Compound; Symmetry; Case; Theory; Remark; Result
In-Ga-Zn oxide (amorphous, 1:1:2 metal atomic ratio); -; "Ga atom (bonded to 4 O; 3.84 Å from the defect) at an O vacancy (charge 0; the missing O was bonded to 1 In and 2 Zn; nearest metals In at 1.8 Å, Zn at 1.8 Å, Zn at 2.2 Å, Zn at 2.8 Å and In at 3.4 Å)"; HSE06 on r2SCAN geometries; "such values missed their lab check; a learned potential made the glass"; ⁷¹Ga QCC (C_Q) -13.8 MHz
reaction CoCp(CO)* → Co(Cp)* + CO* on Si-terminated CoSi2(111); -; -; harmonic transition-state theory on r2SCAN+rVV10//rev-vdW-DF2; the same calculation in rev-vdW-DF2 missed its lab check on barriers; "log10(kf/s⁻¹) at 200 °C 8.3; log10(kf/s⁻¹) at 300 °C 9.2; log10(kf/s⁻¹) at 400 °C 9.9; log10 of the reverse rate constant in s⁻¹ at 300 °C, per site at unit coverages -1.4"
the aqueous equilibrium [BiCl2(H2O)6]⁺ + Cl⁻ ⇌ [BiCl3(H2O)3] + 3 H2O; -; -; ωB97M-V/C-PCM//B3LYP-D4 with no outer waters; the same calculation in ωB97M-V/SMD missed its lab check; log10 of the association constant at 25 °C 7.3
AlH(iPr-amd) adsorbed on Co(0001); -; iPr-amd: N,N'-diisopropylacetamidinate; optB88-vdW//rev-vdW-DF2; "the same calculation in rev-vdW-DF2 missed its lab check; some starts fell apart, so it may be short-lived"; E_f (vs. Al(s), CH4(g), NH3(g), H2(g)) 4.46 eV
β-silicon nitride; -; Si-site Tc, charge -1, atom: Si with 4 N at 1.66 to 1.76 Å, 3.0 Å from the defect; HSE06 ΔSCF on r2SCAN geometries; "such values missed their lab check; the frozen core may make Si's shifts 10 to 20% too large"; Si 2p core-level shift (CLS) referenced to the ideal bulk crystal -0.99 eV
aluminum; Fm-3m; fully relaxed (111)[1-10] shear deformation; r2SCAN; -; "elastic strain energy per atom at a shear strain of 1.4% 0.4 meV atom⁻¹; elastic strain energy per atom at a shear strain of 3.5% 2.5 meV atom⁻¹; elastic strain energy per atom at a shear strain of 7% 9.8 meV atom⁻¹; elastic strain energy per atom at a shear strain of 10.5% 21.3 meV atom⁻¹; elastic strain energy per atom at a shear strain of 14% 35.5 meV atom⁻¹"
hydroxylated monoclinic ZrO2(001) with a bridging OH coverage of 7.5 per nm²; -; etch step *Zr + *OH + HF(g) → *Zr-F + H2O(g) (HF turning OH into H2O), 1.07 nm^2 surface supercell; HSE06-D3(BJ)//r2SCAN+rVV10; "not checked against measurements; a better way to the gas may need less"; desorption energy of the volatile product 0.54 eV
gaseous SbEt3⁺; -; doublet, cation of: triethylantimony; ωB97X-D3(BJ); -; "Hirshfeld atomic charge of Sb 0.62 e; net Hirshfeld charge on each C2H5 ligand 0.13 e; Hirshfeld spin density on Sb 0.69; Hirshfeld spin population on each ethyl ligand 0.11"